[PBE+D3(BJ)] epsilon-InSe, free-standing 2D crystal, 1 layer: enthalpy of formation = -0.42 eV atom⁻¹
[HSE06@PBE] In2GaAlSe6 (Cm, No. 8), free-standing 2D crystal, 1 layer: CBM depth below vacuum = 3.95 eV
[PBE+D3(BJ)] Sb2STe2 (R3m, No. 160), free-standing 2D crystal, 2 layers: avg. NN distance r_NN = 2.899 Å, height difference Δz between the highest and lowest atoms = 16.84 Å, mean spacing of neighbouring layers = 9.699 Å
[PBEsol+U] Hg2Zn4Se5Te (P3m1, No. 156): computed ε(lowest unoccupied) − ε(highest occupied) = 0.000 eV
[LDA] AlB5N6 (Cm, No. 8), phosphorus replacing nitrogen (site 3 of 6), 1 in 24: length of lattice vector a = 13.92 Å, unit cell dimension b = 2.645 Å, unit-cell edge length c = 4.363 Å, mean distance between the dopant and its 4 nearest neighbours = 1.833 Å, lattice volume change on a per-atom basis = 3.439 %
[r²SCAN] BaAg2S2 (P-3m1), (10-11) surface, 13.5 Å film: IP = 4.97 eV
[HSE06@PBE] Y2GaAlN4 (Cm, No. 8): computed minimum vertical band gap = 2.501 eV
[PBEsol] ordered PbS0.25Se0.75 (P4/mmm, No. 123), (110)-oriented surface, 9.1 Å film: IP = 4.40 eV